Calculated properties

With a mean-field microkinetic model on rev-vdW-DF2 (worse than guessing on published processes), we obtain for thermal ALD of TiSi on Si-terminated TiSi(210) (axes b < c < a) from Ti(N(CH3)2)3Cp, then SiH3CH3 (doses: 10 Pa for 2 s then 100 Pa for 10 s, with 5 s purges) (remark: this model missed its lab check; the model has no sink for the precursor's carbon, so any that stays limits growth; no growth of TiSi, with solid C favoured; that may be false, as this functional puts deposition too far uphill) a net Si growth per cycle (100 °C) of 0.00 atoms/nm² and a net Ti growth per cycle (100 °C) of 0.00 atoms/nm².
With a mean-field microkinetic model on optB88-vdW//rev-vdW-DF2 (worse than guessing on published processes), we obtain for ABC-type thermal ALD of TiSi2 (A = TiBr4, B = SiH4, C = H2) on the Si-terminated C54-TiSi2(111) surface (doses: 10 Pa for 2 s then 100 Pa for 10 s then 100 Pa for 10 s, with 5 s purges) (remark: this model missed its lab check; some by-products' volatility is assumed; saturation is unsure, as dense layers rebuild the surface; no growth of TiSi2; that may be false, as this functional puts deposition too far uphill) a net Si growth per cycle (100 °C) of 0.015 atoms/nm² and a net Ti growth per cycle (100 °C) of 0.0073 atoms/nm².
Calculations on thermal ALD of ZrSi2 from the precursor ZrCl4 with Si2Cl6 as second and H2 as third reactant on Si-terminated ZrSi2(021) (axes c < a < b) (doses: 10 Pa for 2 s then 100 Pa for 10 s then 100 Pa for 10 s, with 5 s purges) with a mean-field microkinetic model on rev-vdW-DF2 (worse than guessing on published processes) (remark: this model missed its lab check; no growth of ZrSi2, with solid ZrCl3 favoured; that may be false, as this functional puts deposition too far uphill) yield a net Si growth per cycle (100 °C) of 0.0085 atoms/nm², a net Zr growth per cycle (100 °C) of 0.00 atoms/nm², a net Si growth per cycle (200 °C) of 0.00 atoms/nm² and a net Zr growth per cycle (200 °C) of 0.00 atoms/nm².
With a mean-field microkinetic model on r²SCAN+rVV10//rev-vdW-DF2 (worse than guessing on published processes), we obtain for thermal ALD of RuSi on Ru/Si-terminated CsCl-type RuSi(110) from Ru(acac)2(CO)2, then SiH4 (doses: 10 Pa for 2 s then 100 Pa for 10 s, with 5 s purges, acac: acetylacetonate) (remark: this model missed its lab check; the model has no sink for the precursor's carbon, so any that stays limits growth; saturation is unsure, as dense layers rebuild the surface; no growth of RuSi, with solid SiO2 favoured; that may be false, as this functional puts deposition too far uphill) a net Si growth per cycle (400 °C) of 0.00 atoms/nm².
With a mean-field microkinetic model on optB88-vdW//rev-vdW-DF2 (worse than guessing on published processes), we obtain for the WSi2 film grown by thermal ALD from sequential WOF4 and SiH2I2 exposures, in that order, on Si-terminated tetragonal-phase WSi2(112) (doses: 10 Pa for 2 s then 100 Pa for 10 s, with 5 s purges) (remark: this model missed its lab check; some by-products' volatility is assumed; saturation is unsure, as dense layers rebuild the surface; no growth of WSi2, with solid SiO2 favoured; that may be false, as this functional puts deposition too far uphill) a net Si growth per cycle (300 °C) of 0.14 atoms/nm² and a net W growth per cycle (300 °C) of 0.00 atoms/nm².
Calculations on thermal ALD of Ti5Si3 on Si/Ti-terminated Ti5Si3(0001) from Ti(CH3)2Cp2, then Si3H8 (doses: 10 Pa for 2 s then 100 Pa for 10 s, with 5 s purges) with a mean-field microkinetic model on optB88-vdW//rev-vdW-DF2 (worse than guessing on published processes) (remark: this model missed its lab check; the model has no sink for the precursor's carbon, so any that stays limits growth; no growth of Ti5Si3, with solid SiC favoured; that may be false, as this functional puts deposition too far uphill) yield a net Si growth per cycle (200 °C) of 0.00 atoms/nm², a net Ti growth per cycle (200 °C) of 0.00 atoms/nm², a net Si growth per cycle (300 °C) of 0.00 atoms/nm², a net Ti growth per cycle (300 °C) of 0.00 atoms/nm², a net Si growth per cycle (400 °C) of 0.00 atoms/nm² and a net Ti growth per cycle (400 °C) of 0.00 atoms/nm².
Calculations on thermal ALD of Mo3Si on Si-terminated Mo3Si(110) from MoOCl4, then SiH3N(CH3)2 (doses: 10 Pa for 2 s then 100 Pa for 10 s, with 5 s purges) with a mean-field microkinetic model on RPBE//rev-vdW-DF2 (worse than guessing on published processes) (remark: this model missed its lab check; some by-products' volatility is assumed; saturation is unsure, as dense layers rebuild the surface; no growth of Mo3Si, with solid SiO2 favoured; that may be false, as this functional puts deposition too far uphill; the amount may depend on the film's assumed reach; the cycles swing, perhaps falsely, and their mean is taken) yield a net Si growth per cycle (100 °C) of 0.19 atoms/nm².